DFT results

PH3 adsorbed on zinc-blende ZnS(110), with one H2S for each top Zn, a third of them split into SH and H, intact molecule, surface coverage 0.82 nm^-2 / r²SCAN+rVV10 / shortest nonbonded distance from adsorbate P to surface S 3.54 Å / largest change in P-H bond length on adsorption -0.006 Å